Q: What does r²SCAN give for the (101) surface of D1a MoNi₄ (11.9 Å film)?
A: The surface energy γ is 2.99 J/m2.

Q: What does LDA give for an aluminum substitutional on vanadium (Al(V)) (site 1 of 2) in TaWV₂S₈ (#25) (1 in 4) (remark: doubtful)?
A: The net spin magnetisation per cell is 0.000 Bohr magnetons.

Q: What does r²SCAN give for Cu₂ZnGeTe₄ (#5)?
A: The V/N is 27.1 Å3/atom.

Task: estimate the r²SCAN result for neutral titanium on the tungsten site (TiW) in K₂TiWN₄ (#82) (40-atom cell).
Answer: mean radial displacement of the defect's first coordination shell (positive outward) 0.032 angstrom and maximum change in position of a host atom 0.145 angstrom

Q: What does HSEsol give for In substituting for Si in Sc3SiC (Pm-3m) (1 in 7)?
A: The near-Fermi-level density of states (DOS, window half-width ≈ 0.4 eV) is 0.352 states/eV per atom.

Q: What does LDA give for a hafnium substitutional on niobium (Hf(Nb)) in NbVF₆ (#225) (1 in 4) (remark: not the ground state)?
A: The substitutional energy is -3.99 eV.

Q: What does MS1 give for Pd5AuInSb (Amm2)?
A: The near-Fermi-level density of states (DOS, window half-width ≈ 0.4 eV) is 0.405 states/eV per atom and the energy of mixing ΔE_mix (reference states: Pd₆InSb and Au₆InSb, both in space group P6̄m2) is -23.35 meV/atom.

Task: estimate the GGA-PBEsol result for a selenium substitutional on sulfur (SeS) (site 1 of 2) in SrCa₅S₆ (#12) (1 in 18).
Answer: substitutional energy 0.41 eV

Q: What does MACE-MPA-0 (machine-learned potential) give for Mn₂Fe₃Co₂ (#12)?
A: The B0 is 145 GPa.

Q: What does r²SCAN+rVV10 give for a scandium substitutional on yttrium (ScY) in perovskite YTiO₃ (#62) (1 in 8)?
A: The substitutional energy is 0.67 eV.

Task: estimate the LDA result for a tin substitutional on antimony (SnSb) (site 1 of 3) in In₃Al₂As₂Sb₃ (#160) (11.1% Sn) (remark: doubtful).
Answer: net spin magnetisation per cell 0.015 Bohr magnetons and maximum atom-resolved spin moment 0.003 Bohr magnetons

Q: What does GGA-PBEsol give for a silicon substitutional on antimony (SiSb) in Ti₂Ni₉Sb (#123) (1 in 4)?
A: The near-Fermi-level density of states (DOS, window half-width ≈ 0.4 eV) is 0.446 states/eV per atom.

Q: What does LDA give for neutral silver on the aluminum site (AgAl) in Co₂NiAgAl₄ (#65) (32-atom cell, from the pure elements) (remark: doubtful: it includes the strain energy of another functional's geometry)?
A: The ΔEf is 1.22 eV.

Q: What does HSE give for neutral nitrogen on the aluminum site (NAl) (site 1 of 4) in ordered Ga₀.₂Al₀.₈N (#8) (50-atom cell)?
A: The theoretical maximum bandgap in the neighbourhood of the Fermi energy is 1.622 eV, the theoretical occupied-unoccupied gap is 1.622 eV, the net spin magnetisation per cell is 2 Bohr magnetons and the maximum atom-resolved spin moment is 0.691 Bohr magnetons.

Q: What does MACE-MPA-0 (machine-learned potential) give for the (101̄0) surface of IrRh₂NiAl₄ (#166) (6.0 Å film)?
A: The surface energy γ is 2.02 J/m2.

Task: estimate the HSE result for a phosphorus substitutional on carbon (PC) in HfRu₃C (#221) (1 in 8).
Answer: near-Fermi-level density of states (DOS, window half-width ≈ 0.4 eV) 0.231 states/eV per atom